Calculated properties

bismuth antimonate (BiSbO4) (Cmmm) was studied in SCAN, where its onset of strong absorption (10 per μm) equals 2.488 eV, its reflectance at 589 nm equals 21.92 %, its refractive index at 589 nm equals 2.761, its extinction coefficient at 589 nm equals 0.007, its refractive index at 193 nm equals 2.321 and its extinction coefficient at 193 nm equals 1.079.